TaNiSi in P-62m was studied in MACE-MPA-0 (machine-learned potential), where its softest optical mode frequency at q = 0 (negative if unstable) equals 91.93 cm⁻¹.
Cu2TeBr6 in R-3 (-1.2% [1-100] uniaxial strain) was studied in M05, where its calculated minimum vertical band gap equals 3.648 eV.
Within r²SCAN, Cs2LiAlF6 in P-3m1 is found to have a softest optical mode frequency at q = 0 (negative if unstable) of 48.81 cm⁻¹, a mean clamped-ion dielectric constant of 2.115, a long-wavelength index of refraction (isotropic average) of 1.454 and an optical birefringence (extraordinary minus ordinary) of -0.014.
Within PBEsol, Cu2Zn3 in P-3m1 (remark: without LO-TO splitting) is found to have a highest Γ-point phonon frequency of 242 cm⁻¹.